DFT results

We ran r²SCAN on MgHf2In5 in Pbam and found that its mean atoms-in-molecules (AIM) charge on Mg is 1.51 e, its mean atoms-in-molecules (AIM) charge on Hf is 0.98 e and its mean atoms-in-molecules (AIM) charge on In is -0.70 e.
We ran r²SCAN+rVV10 on Rb3La2AcSe6 in C2/m and found that its mean atoms-in-molecules (AIM) charge on Rb is 0.79 e, its mean atoms-in-molecules (AIM) charge on La is 1.86 e, its mean atoms-in-molecules (AIM) charge on Ac is 2.00 e and its mean atoms-in-molecules (AIM) charge on Se is -1.35 e.
We ran r²SCAN+rVV10 on Cs2RbSb2Br9 in P-3m1 and found that its mean atoms-in-molecules (AIM) charge on Cs is 0.87 e, its mean atoms-in-molecules (AIM) charge on Rb is 0.89 e, its mean atoms-in-molecules (AIM) charge on Sb is 1.40 e and its mean atoms-in-molecules (AIM) charge on Br is -0.60 e.
We ran r²SCAN on VAu7 in Fm-3m and found that its mean atoms-in-molecules (AIM) charge on V is 1.19 e and its mean atoms-in-molecules (AIM) charge on Au is -0.17 e.
When La3Ir2PtZn3 in P-62m is calculated with r²SCAN, the mean atoms-in-molecules (AIM) charge on La is 1.44 e, the mean atoms-in-molecules (AIM) charge on Ir is -1.60 e, the mean atoms-in-molecules (AIM) charge on Pt is -1.42 e and the mean atoms-in-molecules (AIM) charge on Zn is 0.10 e.
When V2Ru2Ga in Cmcm is calculated with r²SCAN, the mean atoms-in-molecules (AIM) charge on V is 0.92 e, the mean atoms-in-molecules (AIM) charge on Ru is -0.97 e and the mean atoms-in-molecules (AIM) charge on Ga is 0.12 e.
When Ca8N4Se in F-43m is calculated with r²SCAN, the mean atoms-in-molecules (AIM) charge on Ca is 1.36 e, the mean atoms-in-molecules (AIM) charge on N is -2.09 e and the mean atoms-in-molecules (AIM) charge on Se is -1.59 e.
When RbLaHgTe3 in Cmcm is calculated with r²SCAN+rVV10, the mean atoms-in-molecules (AIM) charge on Rb is 0.80 e, the mean atoms-in-molecules (AIM) charge on La is 1.75 e, the mean atoms-in-molecules (AIM) charge on Hg is 0.00 e and the mean atoms-in-molecules (AIM) charge on Te is -0.85 e.
We ran r²SCAN+U+rVV10 on Cu2AuCl6 in C2/c and found that its mean atoms-in-molecules (AIM) charge on Cu is 0.84 e, its mean atoms-in-molecules (AIM) charge on Au is 0.85 e and its mean atoms-in-molecules (AIM) charge on Cl is -0.42 e.
When SnSi(PO4)2 in C2/m is calculated with r²SCAN, the mean atoms-in-molecules (AIM) charge on Sn is 1.61 e, the mean atoms-in-molecules (AIM) charge on Si is 3.38 e, the mean atoms-in-molecules (AIM) charge on P is 3.90 e and the mean atoms-in-molecules (AIM) charge on O is -1.60 e.
When Mn5Rh in Amm2 is calculated with r²SCAN, the mean atoms-in-molecules (AIM) charge on Mn is 0.25 e and the mean atoms-in-molecules (AIM) charge on Rh is -1.25 e.
When Hf2PdGa in P4/mmm is calculated with r²SCAN, the mean atoms-in-molecules (AIM) charge on Hf is 1.18 e, the mean atoms-in-molecules (AIM) charge on Pd is -1.30 e and the mean atoms-in-molecules (AIM) charge on Ga is -1.06 e.
When AuInGa in P4/nmm is calculated with r²SCAN, the mean atoms-in-molecules (AIM) charge on Au is -1.10 e, the mean atoms-in-molecules (AIM) charge on In is 0.54 e and the mean atoms-in-molecules (AIM) charge on Ga is 0.56 e.
We ran r²SCAN on La4ScIn3 in I4/mmm and found that its mean atoms-in-molecules (AIM) charge on La is 0.87 e, its mean atoms-in-molecules (AIM) charge on Sc is 0.47 e and its mean atoms-in-molecules (AIM) charge on In is -1.32 e.
We ran r²SCAN on Ca6As3O2 in I4/mmm and found that its mean atoms-in-molecules (AIM) charge on Ca is 1.45 e, its mean atoms-in-molecules (AIM) charge on As is -1.89 e and its mean atoms-in-molecules (AIM) charge on O is -1.51 e.
When Sc2HfTi3N6 in C2/m is calculated with r²SCAN, the mean atoms-in-molecules (AIM) charge on Sc is 1.77 e, the mean atoms-in-molecules (AIM) charge on Hf is 2.16 e, the mean atoms-in-molecules (AIM) charge on Ti is 1.86 e and the mean atoms-in-molecules (AIM) charge on N is -1.88 e.